Computed values

When a F<sub>i</sub> center in tetragonal BaTiO<sub>3</sub> is calculated with DD-RSH-CAM (remark: the perfect host is probably unstable at 0 K; the guest may have taken a host atom's site), the F–Ti nearest-neighbour bond length for charge +2 is 2.10 Å.